DFT results

We ran LAK on r²SCAN geometries on an O atom (bonded to 1 In and 2 Ga at 1.85 to 2.33 Å) in amorphous In-Ga oxide (In:Ga = 1:5) (defect-free, quenched sample 7) (remark: such values missed their lab check; a learned potential made the glass) and found that its ¹⁷O QCC (C_Q) is 5.38 MHz.